aminated monoclinic HfO$_2$(001) surface carrying 3.8 μ-NH$_2$ and 3.8 μ-OH groups per nm², etch step *Hf + *NH2 + HF(g) + NH3(g) → *Hf-F + NH3(g) + NH3(g) (HF turning NH2 into NH3, with NH3 as the proton's relay), surface area of 1.06 nm² per cell
functional: r2SCAN+rVV10
remark: the surface is metastable, as it has a lower form
net Bader charge on the reacting F atom at the saddle point: -0.79 e

TiN(111) surface with 1 ML of F at the lattice positions of the next N layer, reaction Ru(tmm)(CO)3 → Ru(tmm)(CO)2* + CO (Ru(tmm)(CO)3 = tricarbonyl(trimethylenemethane)ruthenium), A = 0.93 nm² per cell
functional: r2SCAN+rVV10
Bader partial charge on the reacting F atom in the transition-state structure: -0.81 e
Bader partial charge on the reacting Ru atom in the transition-state structure: 0.82 e
Bader partial charge on the reacting C atom in the transition-state structure: 1.19 e

(0001) surface of fluorinated α-Al$_2$O$_3$, 15.3 F atoms/nm², ligand transfer F* + AlCl(CH3)2 → Cl* + AlF(CH3)2, which hands Cl to a top Al atom (originally bonded to 3 O and 3 F), surface area of 1.37 nm² per cell
functional: r2SCAN+rVV10
net Bader charge on the reacting F atom at the saddle point: -0.93 e
net Bader charge on the reacting Cl atom at the saddle point: -0.83 e

fluorinated β-Ga2O3(010), with 11.6 F per nm², ligand transfer F* + SiCl4 → Cl* + SiFCl3, which hands Cl to a top Ga atom (originally bonded to 3 F and 2 O; already with 2 Cl in place of as many F), 1.37 nm² cell
functional: r2SCAN+rVV10
remark: the surface is metastable, as it has a lower form
net Bader charge on the reacting F atom at the saddle point: -0.75 e
net Bader charge on the reacting Ga atom at the saddle point: 1.93 e
net Bader charge on the reacting Si atom at the saddle point: 3.00 e
net Bader charge on the reacting Cl atom at the saddle point: -0.75 e

fluorinated anatase TiO$_2$(101) surface bearing 10.3 F per nm², ligand transfer F* + TiCl4 → Cl* + TiFCl3, which hands Cl to a top Ti atom (originally bonded to 4 O and 2 F), surface area of 1.16 nm² per cell
functional: r2SCAN+rVV10
net Bader charge on the reacting F atom at the saddle point: -0.69 e
net Bader charge on the reacting Cl atom at the saddle point: -0.52 e

RuAl(110) with 1.0 F per square nanometre adsorbed on its terrace, etch step *AlF + *F → AlF2(g) (the Al is an adatom, and takes F from the terrace), surface area of 1.00 nm² per cell
functional: r2SCAN+rVV10
remark: r2SCAN+rVV10's magnetism here may be an artefact
net Bader charge on the reacting F atom at the saddle point: -0.89 e

F-covered Ir(111) (1.0 F atoms per nm² on the terrace), etch step *IrF2 + *F → IrF3(g) (the Ir is an adatom, and takes F from the terrace), surface area of 1.02 nm² per cell
functional: r2SCAN+rVV10
remark: the saddle may be that of another motion
net Bader charge on the reacting F atom at the saddle point: -0.59 e

F-covered Nb(110) (0.8 F atoms per nm² on the terrace), etch step *NbF + *F → NbF2(g) (the Nb is an adatom, and takes F from the terrace), surface area of 1.23 nm² per cell
functional: r2SCAN+rVV10
net Bader charge on the reacting F atom at the saddle point: -0.81 e